Simulation summary

| Crystal | Space group | Functional | Remark | Net magnetic moment [μB per atom] | experimental value |
|---|---|---|---|---|---|
| Pt3Ni2Ca | P6/mmm | r2SCAN | - | 0.00 | - |
| MoTiGeB2 | P3m1 | r2SCAN | - | 0.00 | - |
| MgIrH3 | Cmcm | PBEsol | - | 0.00 | - |
| WRbSbO6 | Ima2 | r2SCAN | - | 0.00 | - |
| Li4Ba2AlP | Pmm2 | r2SCAN | - | 0.00 | - |
| ZnBe2P2 | P-3m1 | r2SCAN | - | 0.00 | - |
| La2Ca3Ge3O12 | Ia-3d | r2SCAN | - | 0.00 | - |
| Cu2BiYS4 | P3m1 | r2SCAN | - | 0.00 | - |
| potassium trifluorostannate(II) (KSnF3) | Pnma | r2SCAN | - | 0.00 | - |
| Y2Ir | Pnma | r2SCAN | - | 0.00 | - |
| Zr3C2 | Fddd | r2SCAN | - | 0.00 | - |
| ReIrTh2I2 | R3m | r2SCAN | the magnetic order is undecided | 0.07 | - |
| Tb2GeTe | R-3m | r²SCAN+rVV10 | 4f moments left out | 0.00 | - |
| CaC4O4 | C2/m | r2SCAN | - | 0.00 | - |
| RhFe3 | Fm-3m | r2SCAN | - | 2.40 | Fe0.75Rh0.25 (alloy): saturation moment per atom 2.39 μB (0 K) |
| NbHSe2 | P63/mmc | optB86b-vdW | - | 0.00 | - |